Crystal	Space group	Functional	Electrons per atom (filled shells, Si 3p)	Band centre from the Fermi level (filled shells, Si 3p) [eV]
NiCaGe2Si	I4mm	r²SCAN	3.0	-3.55